## ScIrGa2 (Cmcm)
r2SCAN+rVV10 results
calculated energy band gap: 0.00 eV

## (001)-oriented EuGa surface (C2/m), film thickness 15.7 Å
PBEsol results
specific surface energy: 0.77 J/m^2

## Pb3S2Te (P-1), point defect I(Te), 1/4 substitution
HSE06 results
calculated max. energy gap near EF: 0.935 eV
calculated gap between the highest occupied and lowest unoccupied levels: 0.000 eV

## Ti3In (Fm-3m), neutral point defect V(In), 32-atom simulation cell
BEEF-vdW results
density of states N(E) averaged over approximately EF ± 0.4 eV: 1.328 states/eV per atom
spin polarisation in the vicinity of the Fermi level: 1.27 %
total spin magnetic moment of the cell: 14.34 μB
largest atomic spin magnetic moment: 1.371 μB

## Bi5SbTe2S7 (Cm)
rev-vdW-DF2 results
calculated energy band gap: 0.32 eV

## Cd4MnS4Se (I-4)
MACE-MPA-0 (machine-learned potential) results
remark: without LO-TO splitting
maximum zone-center phonon frequency (no LO-TO splitting): 284 1/cm

## PdNiAu2Sn6 (P2_1/c)
MACE-MPA-0 (machine-learned potential) results
Voigt–Reuss–Hill shear modulus: 16.06 GPa
E_VRH: 43.97 GPa
Poisson's ratio (Voigt–Reuss–Hill average): 0.369
vL (polycrystal): 2.873 km/s
polycrystalline shear wave velocity: 1.309 km/s
Debye characteristic temperature from elastic data: 155.5 K

## (110)-oriented BeCdO2 surface (I-42d), film thickness 4.9 Å
HSE06 results
ionisation energy: 6.53 eV

## SrLa2 (I4/mmm), (110) surface, 5.3 Å film
r2SCAN+SOC results
specific surface energy: 0.60 J/m^2

## Mn5ZnGa4 (P4/mmm), point defect Ge(Ga) (site 1 of 2), 12.5% Ge substitution
PBEsol results
length of lattice vector a: 2.674 angstrom
unit cell dimension c: 17.79 angstrom
average of the 12 shortest interatomic distances from the doping site: 2.617 angstrom
lattice volume change on a per-atom basis: 0.205 %

## ordered Sn0.8Ge0.2Te (C2/m), neutral point defect Sn(Te) (site 1 of 3), 30 atoms per supercell, pure elements as reference
rSCAN results
remark: doubtful: it includes the strain energy of another functional's geometry
defect formation enthalpy ΔHf: 1.27 eV

## Sc4CSeS (Imma)
r2SCAN results
E_form: -1.37 eV/atom

## Sn2Ge5 (P-1), point defect Sb(Ge) (site 2 of 5), 1/20 substitution
LDA results
remark: doubtful
energy of substitution: 0.57 eV

## Hf8Co4Sn3Sb (Cm)
HSEsol results
remark: doubtful: it includes the strain energy of another functional's geometry
mixing energy relative to Hf2CoSn and Hf2CoSb in the P21/m structure: 0.230 meV per atom

## Lu2CAt2 (P-3m1)
r2SCAN+D3(BJ) results
calculated energy band gap: 0.29 eV

## BaAs2P (C2/m), Si substituting for P, 1 in 8
HSE06 results
energy of substitution: 1.15 eV

## Hf2RhAl3 (R-3m)
LDA results
density of states N(E) averaged over approximately EF ± 0.4 eV: 0.779 states/eV per atom

## AgInSeSO8 (Cm)
r2SCAN results
average nearest-neighbor distance around Se (CN = 4): 1.655 angstrom
average nearest-neighbor distance around S (CN = 4): 1.479 angstrom

## (10-10)-oriented YPd2Si surface (P6_3/mmc), film thickness 7.3 Å
PET-OMAD-S (machine-learned potential) results
specific surface energy: 1.74 J/m^2

## TaIr3Si2 (P4/mmm)
MACE-MPA-0 (machine-learned potential) results
Voigt–Reuss–Hill shear modulus: 87.68 GPa
E_VRH: 240.8 GPa
stiffness matrix element C11: 453.1 GPa
stiffness matrix element C12: 239.5 GPa
stiffness matrix element C13: 245.7 GPa
stiffness matrix element C33: 477.9 GPa

## (010)-oriented La3Rh2In3 surface (C2/m), film thickness 4.8 Å
r2SCAN results
specific surface energy: 1.07 J/m^2

## Zn3CdHg2O6 (Cm)
BEEF-vdW results
mixing energy relative to Cd2HgO3 and Zn2HgO3 in the R-3m structure: 15.10 meV per atom

## (100)-oriented CaMn2NP surface (Cmcm), film thickness 5.3 Å
r2SCAN results
density of states N(E) averaged over approximately EF ± 0.2 eV: 0.433 states/eV per atom
spin polarisation in the vicinity of the Fermi level: 25.35 %
largest atomic spin magnetic moment: 2.941 μB

## Nb4Ag3 (P6/mmm)
SOGGA11 results
density of states N(E) averaged over approximately EF ± 0.4 eV: 1.001 states/eV per atom

## Zr3Pd4 (R-3), point defect Zn(Pd) (site 2 of 3), 1/16 substitution
PBEsol results
energy of substitution: 0.92 eV

## NbVB2 (I4_1md)
r2SCAN results
crystallographic density Dx: 6.697 g/cm³
average nearest-neighbor distance ⟨dNN⟩: 2.078 angstrom
average nearest-neighbor distance around V (CN = 7): 2.334 angstrom
average nearest-neighbor distance around Nb (CN = 7): 2.372 angstrom

## A15-type V3Ge, point defect Mn(V), 1/24 substitution
HSE06 results
remark: doubtful: the cell isn't fully relaxed
density of states N(E) averaged over approximately EF ± 0.4 eV: 0.780 states/eV per atom

## Cs3Rb2CuSb2 (R-3m), neutral point defect V(Sb), 32-atom simulation cell
Hartree-Fock results
total spin magnetic moment of the cell: 1 μB
largest atomic spin magnetic moment: 0.083 μB

## (11-20)-oriented Ir2RhCo3 surface (P3m1), film thickness 5.3 Å
PBEsol results
magnetic moment per atom: 0.96 μB per atom

## ScAl5N6 (P3m1), neutral Al vacancy (site 4 of 5), 48-atom cell
r2SCAN results
calculated max. energy gap near EF: 0.749 eV
calculated gap between the highest occupied and lowest unoccupied levels: 0.749 eV

## TiMo2Si2C5 (R3m), W substituting for Ti, 1 in 4
BEEF-vdW results
density of states N(E) averaged over approximately EF ± 0.4 eV: 0.368 states/eV per atom

## ZrFe4Al8 (C2/m), neutral point defect V(Al) (12-fold site), 26-atom simulation cell
PBEsol+DMFT results
largest paramagnetic-state d-shell local moment at long times: 1.069 μB
largest instantaneous d-shell moment m_inst: 1.971 μB